DFT results

With r2SCAN with the gap of G0W0@r2SCAN, with independent particles, we obtain for Y$_{3}$SbO$_{7}$ [Cmcm] (gap: G0W0) a largest principal static electronic refractive index n(0) of 1.88 and an oscillator energy in the single-oscillator model of refractive index dispersion of 11.5 eV.
Calculations on AgTeO$_{3}$ [P2$_{1}$/m] with DFT-r2SCAN yield an average volume per atom of 13.8 Å³/atom.
Calculations on BaCuScS$_{3}$ (barium copper scandium sulfide) [Cmcm] with Boltzmann equation in r2SCAN yield a fractional contribution of intermode tunnelling to κ$_{ph}$ at T = 300 K from the phonon Boltzmann equation in r2SCAN of 5.78 %, a ratio of maximum to minimum directional lattice thermal conductivity at 300 K from the Boltzmann transport equation with the r2SCAN functional of 1.81, a r2SCAN BTE phonon thermal conductivity κ$_{ph}$ in the direction of poorest heat conduction at 300 K of 2.38 W/mK, a mean relative phonon linewidth at 300 K (BTE, r2SCAN) of 2.18 % and a κ$_{l}$,avg (300 K, phonon BTE, r2SCAN) of 3.16 W/mK.
With r2SCAN+D4, we obtain for LiTaF$_{6}$ (lithium tantalum fluoride) [R$\bar{3}$] a ΔH$_{f}$ of -3.51 eV atom⁻¹.